Calculated properties

- SrYSb [No. 139], phosphorus replacing antimony (P_Sb), x_P = 10%: PBEsol density of electronic states g(E) within roughly 0.4 eV on either side of the Fermi level 1.030 states/eV per atom
- cubic SrFeO₃, rhodium replacing strontium (Rh_Sr), substitution level 1/7: HSE06 total magnetic moment per cell 29 Bohr magnetons, largest single-site spin moment (m_max) 3.753 Bohr magnetons
- MgCu₈In₃ [No. 156], silicon replacing indium (Si_In) (next to 12 Cu, 3 In and 1 Mg), substitution level 1/9: PBEsol density of electronic states g(E) within roughly 0.4 eV on either side of the Fermi level 0.249 states/eV per atom
- Co₂AgCu [No. 139], neutral cobalt vacancy defect (Vac_Co), 36-atom supercell: r2SCAN+rVV10 density of electronic states g(E) within roughly 0.4 eV on either side of the Fermi level 0.617 states/eV per atom, spin polarisation near the Fermi level -56.14 %, total magnetic moment per cell 31.38 Bohr magnetons, largest single-site spin moment (m_max) 2.020 Bohr magnetons